First-principles data

At the r2SCAN with semicore states level, an O atom (bonded to 3 In and 1 Zn at 2.05 to 2.32 Å) in amorphous oxide with a metal composition of In:Ga:Zn = 2:1:2 (pristine structure from quench run 1) (remark: such values missed their lab check; a learned potential made the glass) shows a quadrupole coupling C_Q of ¹⁷O of -2.91 MHz.
At the LAK on r2SCAN geometries level, an O atom (bonded to 1 In, 1 Ga and 2 Zn; 3.63 Å from the defect) at an O vacancy holding two H (charge +2; as one H on metal and a hydroxyl; the missing O was bonded to 2 In and 1 Ga; nearest metals Ga at 1.8 Å, In at 2.4 Å, Zn at 2.9 Å, In at 3.0 Å and In at 3.7 Å) in amorphous phase of InGaZnO4 (270 K/ps quench) (remark: such values missed their lab check; a learned potential made the glass) shows a quadrupole coupling C_Q of ¹⁷O of -2.82 MHz.
At the HSE06 on r2SCAN geometries level, an O atom (neighbours Zn at 2.02 Å (which has 4 O), Zn at 2.06 Å (4 O), Zn at 2.09 Å (4 O), In at 2.12 Å (5 O); 2.34 Å from the defect) at an O vacancy (charge +2; the missing O was bonded to 3 In and 2 Zn; nearest metals Zn at 2.2 Å, In at 2.4 Å, In at 2.4 Å, Zn at 2.4 Å and In at 2.6 Å) in amorphous indium zinc oxide with an atomic In:Zn ratio of 1:2 (remark: such values missed their lab check; a learned potential made the glass) shows a quadrupole coupling C_Q of ¹⁷O of 3.66 MHz and a field-gradient asymmetry η of 0.42.
At the LAK on r2SCAN geometries level, an O atom (bonded to 3 Ga; 2.43 Å from the defect) at an O vacancy holding two H (charge +2; as one H on metal and a hydroxyl; the missing O was bonded to 3 Ga; nearest metals Ga at 1.8 Å, Ga at 1.9 Å, Ga at 2.4 Å, Ga at 3.1 Å and Ga at 3.5 Å) in amorphous Ga2O3 (remark: such values missed their lab check; a learned potential made the glass) shows a quadrupole coupling C_Q of ¹⁷O of 6.15 MHz.
According to HSE06 on r2SCAN geometries, an O atom (bonded to 2 In, 1 Ga and 1 Zn; 3.19 Å from the defect) at interstitial H (charge -1; as H on metal; nearest metals In at 1.9 Å, In at 2.0 Å, In at 2.2 Å, Zn at 2.9 Å and In at 3.5 Å) in amorphous oxide with a metal composition of In:Ga:Zn = 5:1:6 (remark: such values missed their lab check; a learned potential made the glass; usually not the lowest form at this charge; includes a lasting rearrangement of the glass) has a quadrupole coupling C_Q of ¹⁷O of -2.60 MHz.
According to DFT-r2SCAN, an O atom (bonded to 3 In; 3.10 Å from the defect) at an O vacancy holding two H (charge 0; as two H on metals; the missing O was bonded to 3 In; nearest metals In at 1.9 Å, In at 2.2 Å, In at 2.3 Å, Zn at 2.9 Å and Zn at 3.2 Å) in amorphous oxide with a metal composition of In:Ga:Zn = 4:2:3 (remark: such values missed their lab check; a learned potential made the glass; the sign means little, as η is near 1) has a quadrupole coupling C_Q of ¹⁷O of 3.63 MHz and a field-gradient asymmetry η of 0.90.
At the HSE06 on r2SCAN geometries level, an O atom (bonded to 1 Ga and 2 Zn; 3.13 Å from the defect) at interstitial H (charge -1; as a hydroxyl; nearest metals Zn at 2.4 Å, Ga at 2.5 Å, Zn at 2.5 Å, Zn at 2.5 Å and Ga at 3.0 Å) in amorphous gallium zinc oxide with an atomic Ga:Zn ratio of 1:2 (remark: such values missed their lab check; a learned potential made the glass; metals trap two of the electrons, and in HSE06 such forms are almost never as stable as charge +1; the sign means little, as η is near 1) shows a quadrupole coupling C_Q of ¹⁷O of -4.56 MHz.
At the DFT-r2SCAN level, an O atom (bonded to 1 In, 1 Ga and 2 Zn at 1.81 to 2.49 Å) in amorphous oxide with a metal composition of In:Ga:Zn = 1:3:6 (pristine structure from quench run 4) (remark: such values missed their lab check; a learned potential made the glass) shows a quadrupole coupling C_Q of ¹⁷O of -2.07 MHz and a field-gradient asymmetry η of 0.47.
At the LAK on r2SCAN geometries level, an O atom (bonded to 2 In and 1 Ga; 2.55 Å from the defect) at an O vacancy holding one H (charge -1; as H on metal; the missing O was bonded to 1 In and 2 Ga; nearest metals Ga at 2.0 Å, In at 2.1 Å, Ga at 2.2 Å, Ga at 2.6 Å and Ga at 3.4 Å) in amorphous oxide with a metal composition of In:Ga:Zn = 2:3:1 (remark: such values missed their lab check; a learned potential made the glass; it may ionize in a larger cell; metals trap two of the electrons, and in HSE06 such forms are almost never as stable as charge +1) shows a quadrupole coupling C_Q of ¹⁷O of 4.65 MHz.
According to DFT-r2SCAN, an O atom (bonded to 3 In; 3.97 Å from the defect) at an O vacancy holding two H (charge +2; as one H on metal and a hydroxyl; the missing O was bonded to 1 In, 1 Ga and 2 Zn; nearest metals In at 1.8 Å, Zn at 2.0 Å, Zn at 2.2 Å, Ga at 2.4 Å and Zn at 3.6 Å) in amorphous oxide with a metal composition of In:Ga:Zn = 2:1:1 (remark: such values missed their lab check; a learned potential made the glass) has a quadrupole coupling C_Q of ¹⁷O of 5.19 MHz and a field-gradient asymmetry η of 0.44.
At the DFT-r2SCAN level, an O atom (bonded to 3 In at 2.01 to 2.14 Å) in amorphous oxide with a metal composition of In:Ga:Zn = 10:1:1 (pristine structure from quench run 4) (remark: such values missed their lab check; a learned potential made the glass) shows a quadrupole coupling C_Q of ¹⁷O of 3.79 MHz and a field-gradient asymmetry η of 0.35.
At the DFT-r2SCAN level, an O atom (bonded to 3 In; 2.66 Å from the defect) at an O vacancy (charge 0; the missing O was bonded to 2 In and 2 Zn; nearest metals Zn at 1.6 Å, In at 2.0 Å, Zn at 2.1 Å, In at 2.3 Å and Zn at 3.4 Å) in amorphous In-Zn oxide (In:Zn = 1:1) (remark: such values missed their lab check; a learned potential made the glass; it may ionize in a larger cell) shows a quadrupole coupling C_Q of ¹⁷O of 6.80 MHz and a field-gradient asymmetry η of 0.15.
According to r2SCAN with semicore states, an O atom (bonded to 2 In and 2 Zn at 1.99 to 2.24 Å) in amorphous oxide with a metal composition of In:Ga:Zn = 1:3:2 (pristine structure from quench run 5) (remark: such values missed their lab check; a learned potential made the glass) has a quadrupole coupling C_Q of ¹⁷O of 1.95 MHz.
According to HSE06 on r2SCAN geometries, an O atom (bonded to 3 In and 1 Ga; 2.88 Å from the defect) at interstitial H (charge +1; as a hydroxyl; nearest metals In at 2.4 Å, In at 2.8 Å, Zn at 2.8 Å, In at 2.8 Å and In at 2.9 Å) in amorphous oxide with a metal composition of In:Ga:Zn = 3:1:1 (remark: such values missed their lab check; a learned potential made the glass; the sign means little, as η is near 1) has a quadrupole coupling C_Q of ¹⁷O of 2.52 MHz.
At the LAK on r2SCAN geometries level, an O atom (bonded to 2 In and 1 Ga; 3.64 Å from the defect) at interstitial H (charge -1; as H on metal; nearest metals In at 1.9 Å, In at 2.0 Å, In at 3.2 Å, In at 3.4 Å and In at 3.5 Å) in amorphous indium gallium oxide with an atomic In:Ga ratio of 3:1 (remark: such values missed their lab check; a learned potential made the glass; usually not the lowest form at this charge) shows a quadrupole coupling C_Q of ¹⁷O of 5.05 MHz.
According to HSE06 on r2SCAN geometries, an O atom (of a hydroxyl; neighbours Zn at 2.09 Å (which has 4 O), In at 2.24 Å (6 O), In at 2.26 Å (6 O); H at 0.976 Å; 0.98 Å from the defect) at interstitial H (charge -1; as a hydroxyl; nearest metals Zn at 2.2 Å, Zn at 2.3 Å, In at 2.5 Å, In at 2.6 Å and In at 2.6 Å) in amorphous indium zinc oxide with an atomic In:Zn ratio of 1:3 (remark: such values missed their lab check; a learned potential made the glass; it may ionize in a larger cell; metals trap two of the electrons, and in HSE06 such forms are almost never as stable as charge +1; includes a lasting rearrangement of the glass) has a quadrupole coupling C_Q of ¹⁷O of -5.89 MHz and a field-gradient asymmetry η of 0.21.